First-principles data

When interstitial N in ceria (CeO2) [Fm-3m] is calculated with DD-RSH-CAM, the minimum N–O interatomic distance in charge state +3 is 1.24 angstrom, the minimum N–O interatomic distance in charge state +2 is 1.34 angstrom, the minimum N–O interatomic distance in charge state +1 is 1.42 angstrom, the minimum N–O interatomic distance in charge state -1 is 1.39 angstrom and the minimum N–O interatomic distance in charge state -3 is 2.53 angstrom.
We ran DD-RSH-CAM on interstitial N in wurtzite ZnO [P63mc] (remark: this charge state isn't settled) and found that its minimum N–O interatomic distance in charge state +3 is 1.22 angstrom, its minimum N–O interatomic distance in charge state +1 is 1.22 angstrom and its minimum N–O interatomic distance in charge state 0 is 1.35 angstrom.
We ran DD-RSH-CAM on N_O in hafnium oxide (HfO2) [P42/nmc, no. 137] and found that its minimum N–O interatomic distance in charge state +5 is 1.21 angstrom, its N displacement from the ideal lattice site, charge state +5 is 1.28 angstrom, its minimum N–O interatomic distance in charge state +4 is 1.31 angstrom, its N displacement from the ideal lattice site, charge state +4 is 0.32 angstrom, its minimum N–O interatomic distance in charge state +3 is 1.38 angstrom and its N displacement from the ideal lattice site, charge state +3 is 1.52 angstrom.
When interstitial N in HfZrO4 [P21] (an ordered alloy) is calculated with hybrid DFT (HSE06), the minimum N–O interatomic distance in charge state +3 is 1.39 angstrom, the minimum N–O interatomic distance in charge state +1 is 1.40 angstrom, the minimum N–O interatomic distance in charge state 0 is 1.35 angstrom, the minimum N–O interatomic distance in charge state -1 is 1.44 angstrom and the minimum N–Zr interatomic distance in charge state -3 is 2.06 angstrom.